Simulation summary

At the PBEsol level, a Si interstitial defect in Ge (electrically neutral) (remark: from a small supercell, whose images affect the defect strongly; the host's gap nearly or wholly closes in this functional) shows a bond-stretching force constant k between Si and its nearest Ge neighbor of 6.9 eV/Å², a Si–Ge stretching force constant for the 2nd nearest Ge atom of 3.9 eV/Å², a Si–Ge stretching force constant for the 3rd to 4th nearest Ge atoms of 3.4 eV/Å² and a Si–Ge stretching force constant for the 5th to 7th nearest Ge atoms of 0.8 eV/Å².
According to a collision-limit estimate on r2SCAN-D4//PBE0-D3(BJ), the gas-phase reaction ZrCpCl3 → ZrCl3 + Cp (remark: not checked against measurements) has a log10(k∞,max/s⁻¹) at 200 °C of -22.8, a log10(k∞,max/s⁻¹) at 300 °C of -15.2 and a log10(k∞,max/s⁻¹) at 400 °C of -9.9.
At the transition-state theory on optB88-vdW//r2SCAN+rVV10 (no better than guessing on published processes) level, the initial uptake of bis(ethylcyclopentadienyl)ruthenium after the inhibitor acetylacetone (enol) (100 Pa; a full layer wherever it stays) on Cu2O(100) with 5.6 bridging OH per nm² (a model of copper's native oxide) versus methylated amorphous SiO2 (a model of SiOCH), with 2.8 Si-CH3 and 1.4 OH per nm² (precursor at 10 Pa) (remark: r2SCAN+rVV10 missed its lab check on sticking probabilities; first steps on ideal surfaces, not a film's selectivity; one patch of a glass that a learned potential made; the slab may have a lower form; this approach missed its lab check on selectivity; uptake on SiOCH may be too high; uptake on oxidised Cu may be too low) shows a log₁₀(r(oxidised Cu)/r(SiOCH)), T = 250 °C of -14.8 and a log₁₀(r(oxidised Cu)/r(SiOCH)), T = 350 °C of -12.6.
At the r2SCAN level, the Σ3 (552)/(112)[1-10] asymmetric tilt grain boundary in fcc Rh (remark: not checked against measurements) shows an interfacial work of separation of 4.57 J/m2.
According to optB88-vdW//rev-vdW-DF2, the reaction (CH3)3CNH2* + O* → CH3C(CH2)(CH3)NH2* + OH* on the W(110) surface (remark: the same calculation in rev-vdW-DF2 missed its lab check) has an activation energy relative to the separately adsorbed reactants of 1.53 eV.
According to HSE06 on r2SCAN geometries, an In atom (bonded to 5 O; 2.67 Å from the defect) at an O vacancy holding one H (charge +1; as H on metal; the missing O was bonded to 3 In and 1 Zn; nearest metals In at 1.9 Å, In at 2.5 Å, Zn at 2.6 Å, In at 2.7 Å and In at 3.3 Å) in amorphous In-Ga-Zn-O (In:Ga:Zn = 2:1:1) (remark: such values missed their lab check, which had only other elements; a learned potential made the glass; includes a lasting rearrangement of the glass) has a ¹¹⁵In NQCC (C_Q) of 267 MHz.
At the RPBE//r2SCAN+rVV10 level, the etch step H2O2(g) → H2O (near the surface, with no covalent bond to it) + O (on its neighbour Ge and a further Si), with the surface's Ge-Si parted (the first reaction of H2O2 near the Si-Ge back bond of (*Ge)(*Si)(*SiH)SiH; Ge in place of one of the site's Si neighbours) on Si(100)-(2×1):H with one H on each dimer atom (simulation cell with a 1.18 nm² cross-section parallel to the surface) (remark: not checked against measurements) shows an adsorption energy E_ads prior to reaction, with negative values for exothermic adsorption of 0.13 eV and a reaction energy from the separated reactants to the product of -3.22 eV.
According to r2SCAN-D4/SMD//B3LYP-D4, Si–Si backbond rupture by HF2⁻ in an aqueous medium at a Si(111) site modeled as a Si(OH)-Si corner of a Si10 cage with H termination (explicit solvation by 3 further H2O, 1 mol dm⁻³ etchant, by an associative mechanism) (remark: this method missed its lab check; the change with temperature is unreliable) has a log10 of the Eyring rate constant per bond (s⁻¹) at 80 °C and 1 M etchant of 1.9.
According to HSE06 on r2SCAN+rVV10 geometries, Mg-substituted polar orthorhombic ZrO2 with Mg on 3.12% of cation sites and 1.56% of the O sites vacant to compensate it (cell relaxed to zero stress, single Zr31MgO63 SQS, all units switched together through Pbcm, oxygen penetrating the cation planes) (remark: not checked against measurements) has an energy barrier for polarization reversal of 155.0 meV per formula unit.
According to scalar-relativistic PBE0, a single gas-phase pair of neutral He and Mg atoms (lowest-lying state found, central collision (b = 0), energy in the centre-of-mass frame) (remark: not checked against measurements) has a distance of closest approach r_0 at E = 1 eV of 1.814 Å, a distance of closest approach r_0 at E = 3 eV of 1.360 Å, a distance of closest approach r_0 at E = 10 eV of 1.022 Å, a distance of closest approach r_0 at E = 30 eV of 0.767 Å, a distance of closest approach r_0 at E = 100 eV of 0.4959 Å and a distance of closest approach r_0 at E = 300 eV of 0.2863 Å.
At the PBE0-D3(BJ)//ωB97X-D3(BJ) level, the gas-phase protolysis Ni(CH2CHCH2)Cp + HCl → NiCpCl + CH3CHCH2 (remark: the same calculation in ωB97M-V missed its lab check on activation energies; a lower saddle may exist) shows a singlet TS enthalpy relative to isolated reactants (T = 298 K) of 69.5 kJ mol⁻¹.
At the r2SCAN with semicore states level, an O atom (bonded to 3 In and 1 Ga at 1.89 to 2.33 Å) in amorphous In-Ga-Zn oxide (In:Ga:Zn = 10:1:1) (defect-free, quenched sample 1) (remark: such values missed their lab check; a learned potential made the glass) shows a ¹⁷O quadrupole coupling C_Q (eQV_zz/h) of -2.31 MHz.
At the RPBE//r2SCAN+rVV10 level, the reaction Cl* + H* → HCl(g) (recombinative desorption) at two bonded surface atoms (Ga-Cl and N-H) on otherwise bare GaN(10-10) (cell cross-section 1.32 nm² parallel to the surface) (remark: not checked against measurements) shows a ΔE to the non-interacting products (reaction energy) of 2.52 eV.
According to RPBE ΔSCF on r2SCAN+rVV10 geometries, a surface Ru atom (bonded to 6 Al and 4 Ru, and to 2 C and Co of the adsorbate; 0.3 Å above the adsorbate-free surface's top heavy atom) beside reacted CoCp2 (split into C10H8Co (on Ru) and 2 × H (on Ru)) on bare RuAl(110) (coverage 1.00 per nm²) (remark: its lab check passed, but had no case like this; other products may be lower) has a Ru 3d5/2 binding energy shift relative to the substrate peak of 0.46 eV.
According to r2SCAN on HSE06 geometries, a substitutional Cu impurity at the Si site in 4H-SiC [P6_3mc, no. 186] (4H polytype, charge 0, spin 3/2, on the hexagonal site of Si, about C3v symmetry, nucleus: C with 3 Si at 1.86 to 1.87 Å and 1 Cu at 2.01 Å, 2.01 Å from the atom with the most spin, mean of 3 alike) (remark: in a test radical the isotropic part was over 25% off the all-electron value) has a ¹³C isotropic hyperfine parameter a_iso of 24.5 MHz and a ¹³C anisotropic hyperfine parameter b (A∥ = a + 2b) of 11.1 MHz.
At the transition-state theory on rev-vdW-DF2//r2SCAN+rVV10 level, the reaction N-H* + Hf(NMe2)4 → N-Hf(NMe2)3* + HNMe2 (Hf(NMe2)4 = tetrakis(dimethylamido)hafnium) at a full inhibitor layer of butanoic acid (bound by nPrCOOH + NH2* → C4H7O2* + NH3; 4.3 per nm²), less one molecule per cell, on a-Si3N4 with 4.3 NH2/nm² and 4.3 NH/nm² (1.16 nm² periodic slab, gas held at 10 Pa) (remark: not checked against measurements; an unconfirmed saddle; its edge-sharing tetrahedra may be unusually reactive; one patch of a glass that a learned potential made; the slab has a lower form; with estimated vibrations) shows an activation energy of the reaction from the adsorbed state, from the local Arrhenius slope at 250 °C of 2.15 eV, a log10 of the surface reaction rate constant relative to the adsorbed state, k in s⁻¹, T = 250 °C of -12.1 and a log10 of the probability of reaction per gas-surface collision at 250 °C of -26.0.